DFT results

Calculations on Sc15HfW16N48 (P1) with r²SCAN yield a cell volume per atom of 11.6 Å³/atom.

Calculations on the (2-1-11) surface of Pd2AuTe6 (P-31m) with optB86b-vdW yield an E_surf of 0.49 J m-2.